First-principles data

* amorphous In-Ga-Zn oxide (In:Ga:Zn = 2:1:3), O atom (bonded to 2 In and 1 Zn at 1.96 to 2.14 Å), defect-free, quenched sample 3: LAK on r2SCAN geometries (remark: such values missed their lab check; a learned potential made the glass) C_Q(¹⁷O) -3.45 MHz
* a-InGaZnO (In:Ga:Zn = 1:4:1), O atom (bonded to 3 Ga; 3.67 Å from the defect) at an O vacancy holding one H (charge +1; as H on metal; the missing O was bonded to 1 In, 1 Ga and 2 Zn; nearest metals Zn at 1.9 Å, Zn at 1.9 Å, In at 2.2 Å, Ga at 2.5 Å and Ga at 3.6 Å): HSE06 on r2SCAN geometries (remark: such values missed their lab check; a learned potential made the glass) C_Q(¹⁷O) 5.90 MHz
* a-InGaZnO (In:Ga:Zn = 10:1:1), O atom (bonded to 4 In; 3.34 Å from the defect) at interstitial H (charge -1; as a hydroxyl; nearest metals In at 2.6 Å, In at 2.6 Å, In at 2.8 Å, In at 2.9 Å and Zn at 2.9 Å): HSE06 on r2SCAN geometries (remark: such values missed their lab check; a learned potential made the glass; metals trap two of the electrons, and in HSE06 such forms are almost never as stable as charge +1; includes a lasting rearrangement of the glass) C_Q(¹⁷O) 3.15 MHz
* amorphous indium-zinc oxide (1:1 In:Zn), O atom (bonded to 4 In; 3.24 Å from the defect) at an O vacancy (charge +2; the missing O was bonded to 2 In and 2 Zn; nearest metals Zn at 2.4 Å, In at 2.5 Å, Zn at 2.7 Å, In at 2.8 Å and Zn at 2.9 Å): HSE06 on r2SCAN geometries (remark: such values missed their lab check; a learned potential made the glass) C_Q(¹⁷O) -1.81 MHz
* amorphous gallium-zinc oxide (1:1 Ga:Zn), O atom (bonded to 2 Ga and 1 Zn; 3.01 Å from the defect) at an O vacancy holding two H (charge +2; as one H on metal and a hydroxyl; the missing O was bonded to 2 Ga and 1 Zn; nearest metals Zn at 1.7 Å, Ga at 1.8 Å, Ga at 3.0 Å, Ga at 3.1 Å and Ga at 3.6 Å): r2SCAN (remark: such values missed their lab check; a learned potential made the glass; includes a lasting rearrangement of the glass) C_Q(¹⁷O) 4.93 MHz, asymmetry parameter η of the electric field gradient tensor 0.09
* amorphous Ga-Zn oxide (Ga:Zn = 5:1), O atom (bonded to 2 Ga and 1 Zn; 2.76 Å from the defect) at an O vacancy holding one H (charge +1; as H on metal; the missing O was bonded to 2 Ga and 1 Zn; nearest metals Ga at 1.7 Å, Zn at 2.0 Å, Ga at 2.5 Å, Ga at 2.8 Å and Ga at 3.2 Å): LAK on r2SCAN geometries (remark: such values missed their lab check; a learned potential made the glass) C_Q(¹⁷O) 6.47 MHz
* amorphous indium-gallium oxide (1:1 In:Ga), O atom (bonded to 2 In and 1 Ga; 2.14 Å from the defect) at two interstitial H from a split H2 (charge 0; as one H on metal and a hydroxyl; the metals nearest to either H are In at 1.8 Å, Ga at 2.3 Å, In at 2.7 Å, In at 2.7 Å and In at 2.8 Å): LAK on r2SCAN geometries (remark: such values missed their lab check; a learned potential made the glass) C_Q(¹⁷O) 3.64 MHz
* a-InGaZnO (In:Ga:Zn = 1:1:4), O atom (bonded to 1 In, 1 Ga and 1 Zn; 3.18 Å from the defect) at an O vacancy (charge 0; the missing O was bonded to 4 Zn; nearest metals Zn at 1.6 Å, Zn at 1.7 Å, Zn at 1.8 Å, Zn at 1.8 Å and Ga at 3.5 Å): r2SCAN (remark: such values missed their lab check; a learned potential made the glass) C_Q(¹⁷O) 5.88 MHz, asymmetry parameter η of the electric field gradient tensor 0.64
* amorphous indium-gallium oxide (2:1 In:Ga), O atom (bonded to 3 In and 1 Ga; to 2 In and 1 Ga without the defect; 3.56 Å from the defect) at interstitial H (charge -1; as a hydroxyl; nearest metals Ga at 2.5 Å, In at 2.7 Å, In at 2.8 Å, In at 3.0 Å and In at 3.1 Å): HSE06 on r2SCAN geometries (remark: such values missed their lab check; a learned potential made the glass; it may ionize in a larger cell; metals trap two of the electrons, and in HSE06 such forms are almost never as stable as charge +1; includes a lasting rearrangement of the glass) C_Q(¹⁷O) 3.11 MHz
* a-InGaZnO (In:Ga:Zn = 1:1:2), O atom (bonded to 1 In, 1 Ga and 1 Zn; 3.48 Å from the defect) at an O vacancy holding one H (charge -1; as H on metal; the missing O was bonded to 2 Ga and 1 Zn; nearest metals Ga at 1.5 Å, Ga at 1.7 Å, Zn at 2.1 Å, Zn at 3.2 Å and Zn at 3.4 Å): LAK on r2SCAN geometries (remark: such values missed their lab check; a learned potential made the glass; metals trap two of the electrons, and in HSE06 such forms are almost never as stable as charge +1) C_Q(¹⁷O) 4.11 MHz
* amorphous indium-zinc oxide (2:1 In:Zn), O atom (bonded to 2 In and 2 Zn; 2.72 Å from the defect) at an O vacancy holding two H (charge +2; as one H on metal and a hydroxyl; the missing O was bonded to 4 In; nearest metals In at 1.9 Å, In at 2.4 Å, In at 2.5 Å, In at 2.9 Å and Zn at 3.5 Å): LAK on r2SCAN geometries (remark: such values missed their lab check; a learned potential made the glass) C_Q(¹⁷O) 3.76 MHz
* a-InGaZnO (In:Ga:Zn = 4:1:1), O atom (bonded to 1 In, 1 Ga and 1 Zn at 1.85 to 2.17 Å), no defects, quench #6: LAK on r2SCAN geometries (remark: such values missed their lab check; a learned potential made the glass) C_Q(¹⁷O) 2.33 MHz
* amorphous In-Ga-Zn oxide (In:Ga:Zn = 5:1:6), O atom (bonded to 3 In and 1 Zn; 3.03 Å from the defect) at interstitial H (charge -1; as H on metal; nearest metals In at 1.9 Å, In at 2.1 Å, Zn at 2.7 Å, Zn at 2.9 Å and In at 3.1 Å): LAK on r2SCAN geometries (remark: such values missed their lab check; a learned potential made the glass; usually not the lowest form at this charge; the sign means little, as η is near 1) C_Q(¹⁷O) -3.34 MHz
* amorphous indium-gallium oxide (3:1 In:Ga), O atom (bonded to 2 In and 1 Ga; 1.64 Å from the defect) at interstitial H (charge -1; as a hydroxyl; nearest metals Ga at 2.3 Å, Ga at 2.4 Å, In at 2.8 Å, In at 3.0 Å and In at 3.1 Å): HSE06 on r2SCAN geometries (remark: such values missed their lab check; a learned potential made the glass; it may ionize in a larger cell; metals trap two of the electrons, and in HSE06 such forms are almost never as stable as charge +1) C_Q(¹⁷O) 3.84 MHz
* a-Ga$_2$O$_3$, O atom (bonded to 3 Ga; 2.37 Å from the defect) at an O vacancy holding two H (charge 0; as two H on metals; the missing O was bonded to 3 Ga; nearest metals Ga at 1.6 Å, Ga at 2.0 Å, Ga at 2.1 Å, Ga at 3.0 Å and Ga at 3.6 Å): HSE06 on r2SCAN geometries (remark: such values missed their lab check; a learned potential made the glass) C_Q(¹⁷O) 5.50 MHz
* amorphous indium-zinc oxide (1:5 In:Zn), O atom (bonded to 4 Zn; 3.28 Å from the defect) at interstitial H (charge -1; as H on metal; nearest metals Zn at 1.7 Å, In at 1.9 Å, Zn at 2.7 Å, Zn at 2.8 Å and Zn at 3.0 Å): HSE06 on r2SCAN geometries (remark: such values missed their lab check; a learned potential made the glass; usually not the lowest form at this charge; includes a lasting rearrangement of the glass) C_Q(¹⁷O) -2.28 MHz
* a-InGaZnO$_4$ obtained at a quenching rate of 3 K ps⁻¹, O atom (bonded to 1 In, 1 Ga and 1 Zn at 1.82 to 2.07 Å) (the higher in coupling of 2 such), no defects, quench #6: LAK on r2SCAN geometries (remark: such values missed their lab check; a learned potential made the glass) C_Q(¹⁷O) 5.40 MHz
* amorphous indium-gallium oxide (1:2 In:Ga), O atom (bonded to 1 In and 2 Ga at 1.94 to 2.19 Å), no defects, quench #3: LAK on r2SCAN geometries (remark: such values missed their lab check; a learned potential made the glass) C_Q(¹⁷O) 2.85 MHz
* amorphous In-Ga-Zn oxide (In:Ga:Zn = 1:3:6), O atom (bonded to 2 In and 2 Zn; 3.15 Å from the defect) at interstitial H (charge +1; as a hydroxyl; nearest metals Zn at 2.3 Å, Ga at 2.5 Å, Ga at 2.6 Å, Zn at 2.7 Å and Ga at 3.1 Å): LAK on r2SCAN geometries (remark: such values missed their lab check; a learned potential made the glass) C_Q(¹⁷O) 2.16 MHz
* amorphous gallium-zinc oxide (1:5 Ga:Zn), O atom (bonded to 4 Zn; 3.46 Å from the defect) at an O vacancy (charge +2; the missing O was bonded to 4 Zn; nearest metals Zn at 1.6 Å, Zn at 1.9 Å, Zn at 2.2 Å, Zn at 2.5 Å and Zn at 3.1 Å): LAK on r2SCAN geometries (remark: such values missed their lab check; a learned potential made the glass; includes a lasting rearrangement of the glass) C_Q(¹⁷O) -2.05 MHz
* amorphous Ga-Zn oxide (Ga:Zn = 2:1), O atom (bonded to 2 Ga and 2 Zn; to 1 Ga and 2 Zn without the defect; 2.75 Å from the defect) at interstitial H (charge -1; as H on metal; nearest metals Ga at 1.6 Å, Zn at 1.8 Å, Ga at 3.0 Å, Ga at 3.1 Å and Ga at 3.2 Å): LAK on r2SCAN geometries (remark: such values missed their lab check; a learned potential made the glass; usually not the lowest form at this charge; includes a lasting rearrangement of the glass; the sign means little, as η is near 1) C_Q(¹⁷O) 2.16 MHz
* amorphous In-Ga-Zn oxide (In:Ga:Zn = 2:3:1), O atom (bonded to 4 In; 3.64 Å from the defect) at an O vacancy (charge 0; the missing O was bonded to 2 In, 1 Ga and 1 Zn; nearest metals Zn at 1.6 Å, Ga at 1.7 Å, In at 2.4 Å, In at 2.6 Å and In at 3.5 Å): HSE06 on r2SCAN geometries (remark: such values missed their lab check; a learned potential made the glass; the sign means little, as η is near 1) C_Q(¹⁷O) 1.65 MHz
* amorphous indium-zinc oxide (1:3 In:Zn), O atom (bonded to 2 In and 1 Zn; 2.90 Å from the defect) at an O vacancy holding one H (charge +1; as H on metal; the missing O was bonded to 4 Zn; nearest metals Zn at 1.9 Å, Zn at 2.0 Å, Zn at 2.1 Å, Zn at 2.7 Å and Zn at 3.4 Å): HSE06 on r2SCAN geometries (remark: such values missed their lab check; a learned potential made the glass) C_Q(¹⁷O) 4.39 MHz
* amorphous In-Ga-Zn oxide (In:Ga:Zn = 3:1:1), O atom (bonded to 2 In, 1 Ga and 1 Zn at 1.90 to 2.28 Å), defect-free, quenched sample 6: LAK on r2SCAN geometries (remark: such values missed their lab check; a learned potential made the glass; the sign means little, as η is near 1) C_Q(¹⁷O) -1.83 MHz